Computed values

compound & system & method & remark & C_Q (e²qQ/h) of ¹⁷O [MHz] \\
\hline
underdense amorphous InGaZnO$_4$ of density 5.53 g/cm³ & O atom (bonded to 2 In and 1 Zn; 3.47 Å from the defect) at an O vacancy (charge +2; the missing O was bonded to 3 In; nearest metals In at 2.3 Å, In at 2.4 Å, In at 3.0 Å, Ga at 3.5 Å and In at 3.6 Å) & LAK on r2SCAN geometries & such values missed their lab check; a learned potential made the glass; includes a lasting rearrangement of the glass & 5.42 \\